Computed values

yttrium nitride YN (No. 194); derived from the RPA on a second structure type (on r2SCAN's orbitals); unsigned energy difference vs. the rock salt polymorph (RPA) 132 meV atom⁻¹
indium nitride InN (No. 216); derived from the RPA on a second structure type (on r2SCAN's orbitals); unsigned energy difference vs. the rock salt polymorph (RPA) 136 meV atom⁻¹
wurtzite LiBr; derived from the RPA on a second structure type (on r2SCAN's orbitals); unsigned energy difference vs. the rock salt polymorph (RPA) 4 meV atom⁻¹
wurtzite InAs; derived from the RPA on a second structure type (on r2SCAN's orbitals); unsigned energy difference vs. the rock salt polymorph (RPA) 201 meV atom⁻¹
wurtzite GaAs (No. 186); derived from the RPA on a second structure type (on r2SCAN's orbitals); unsigned energy difference vs. the rock salt polymorph (RPA) 395 meV atom⁻¹